Relaxed structures from a DFT study of Ru on C's site in SiC (P63mc)

They can include metastable forms and reference structures, such as a clean host or a free molecule. Learned potentials proposed many of the starting structures, and made any amorphous part.

A periodic cell (C47RuSi48, charge +1, atomic moments summing to 0.9 μB), relaxed in r2SCAN with forces of up to 0.28 eV/Å left:
96
Lattice="0 0 10.0772 9.2335 5.3309 0 0 10.6619 0" pbc="T T T"
Si 1.549 2.656 0.009
Si 0.017 5.323 0.008
Si 3.094 5.321 0.005
Si 4.624 7.984 0.005
Si 6.161 10.646 0.008
Si 4.629 13.31 0.008
Ru 8.556 5.837 1.524
C 1.599 2.735 1.911
C 0.012 5.326 1.896
C 6.178 5.341 1.889
C 3.103 5.366 1.889
C 1.505 8.02 1.868
C 4.61 8 1.89
C 7.696 8.013 1.916
C 6.131 10.631 1.892
C 3.036 10.681 1.874
C 7.668 13.239 1.894
C 4.628 13.326 1.896
Si 1.378 9.86 2.437
Si 3.09 1.785 2.532
Si 4.619 4.437 2.534
Si 1.577 4.5 2.534
Si 0.002 7.092 2.52
Si 3.065 7.143 2.513
Si 4.579 9.768 2.517
Si 7.688 9.794 2.539
Si 6.13 12.39 2.53
Si 6.139 7.127 2.56
Si 7.589 14.905 2.663
Si 0.112 2.068 2.773
C 3.08 1.783 4.424
C 4.617 4.443 4.42
C 1.552 4.46 4.426
C -0.001 7.103 4.412
C 3.083 7.118 4.402
C 6.168 7.105 4.441
C 1.509 9.792 4.371
C 4.608 9.768 4.407
C 7.691 9.783 4.429
C 6.146 12.424 4.419
C 7.668 15.063 4.492
C 0.027 1.847 4.565
Si 0 0.003 5.033
Si 0.005 5.335 5.05
Si 3.087 5.347 5.045
Si 1.542 8.007 5.003
Si 4.615 7.999 5.044
Si 3.067 10.656 5.011
Si 6.143 10.654 5.047
Si 4.621 13.324 5.049
Si 1.587 2.707 5.103
Si 6.143 5.326 5.068
Si 7.683 8.026 5.094
Si 7.686 13.281 5.066
C 0.01 5.32 6.935
C 3.096 5.326 6.931
C 6.162 5.32 6.945
C 1.566 7.977 6.884
C 4.626 7.988 6.929
C 0.014 10.643 6.925
C 3.095 10.647 6.899
C 6.16 10.646 6.933
C 4.629 13.32 6.935
C 7.689 13.288 6.927
C 1.571 2.683 6.959
C 7.698 7.995 6.964
Si 7.702 6.209 7.538
Si 0.017 8.816 7.477
Si 3.087 8.875 7.544
Si 1.585 11.556 7.503
Si 0.018 3.551 7.573
Si 3.107 3.557 7.583
Si 1.556 6.207 7.551
Si 4.625 6.217 7.566
Si 6.154 8.877 7.574
Si 4.628 11.54 7.555
Si 7.7 11.522 7.571
Si 6.168 14.198 7.562
C 0.03 8.751 9.339
C 1.561 6.192 9.449
C 7.709 6.198 9.435
C 3.09 8.871 9.445
C 1.609 11.552 9.384
C 0.019 3.545 9.465
C 3.097 3.543 9.474
C 4.629 6.21 9.457
C 6.162 8.871 9.464
C 4.635 11.537 9.452
C 7.702 11.523 9.464
C 6.172 14.196 9.457
Si 0.122 10.515 9.689
Si 6.15 5.301 10.057
Si 1.562 7.958 10.062
Si 7.712 8.013 10.065
Si 3.103 10.649 10.07
Si 7.703 13.3 10.074
